Simulation summary

Task: estimate the ωB97M-V/SMD//B3LYP-D4 result for Si–O bond cleavage in Si(OH)F<sub>2</sub>-OSiH<sub>3</sub> (a cluster model of SiO<sub>2</sub>) by HF in aqueous solution (+1 explicit H2O, [etchant] = 1 M, associative route) (remark: this method missed its lab check; a structure keeps a stray imaginary mode).
Answer: electronic energy of the fourth transition state relative to the separated reactants (Si-O breaks) -18.5 kJ/mol

Q: What does ωB97M-V/SMD//B3LYP-D4 give for the aqueous-phase reaction of OH⁻ with SiF<sub>3</sub>-SiH<sub>2</sub>SiH<sub>3</sub> (Si cluster model) that breaks the Si-Si bond (associative pathway, 3 additional explicit waters, etchant concentration 1 mol/L) (remark: this method missed its lab check)?
A: The electronic energy of the fourth transition state relative to the separated reactants (2 H transfers) is -80.1 kJ/mol and the electronic energy of the product complex relative to the separated reactants is -250.8 kJ/mol.

Task: estimate the ωB97M-V/SMD//B3LYP-D4 result for the reaction of H<sub>3</sub>PO<sub>4</sub> with the SiF<sub>2</sub>O(SiH<sub>2</sub>O) ring (a cluster representing strained SiO<sub>2</sub>) in water that breaks the Si–O bond of SiF<sub>2</sub>-O (associative pathway, 3 additional explicit waters, etchant concentration 1 mol/L) (remark: this method missed its lab check).
Answer: electronic energy of the fourth transition state relative to the separated reactants (H transfer) -86.1 kJ/mol, electronic energy of the fourth intermediate relative to the separated reactants (adduct) -91.4 kJ/mol, electronic energy of the fifth transition state relative to the separated reactants (Si-O breaks) -87.5 kJ/mol and electronic energy of the product complex relative to the separated reactants -151.9 kJ/mol

Q: What does ωB97M-V/SMD//B3LYP-D4 give for aqueous hydrolysis of the silicon–nitrogen bond by H2O in silicon nitride modeled as the SiF<sub>3</sub>-N(SiH<sub>3</sub>)<sub>2</sub> cluster (in neat water with 4 additional explicit waters, associative route) (remark: this method missed its lab check)?
A: The electronic energy of the fourth transition state relative to the separated reactants (Si-N breaks) is -48.3 kJ/mol and the electronic energy of the product complex relative to the separated reactants is -84.8 kJ/mol.